First-principles data

* orthorhombic TlNa3I4 (Cmmm): GGA-PBEsol θD from elastic constants 133.5 K
* Li2MgZnH6 (R3): MACE-MPA-0 (machine-learned potential) θD from elastic constants 477.5 K
* LaAlCO (R-3m): GGA-PBEsol θD from elastic constants 509.9 K
* Nb2Sn (Cmmm): GGA-PBEsol θD from elastic constants 332.6 K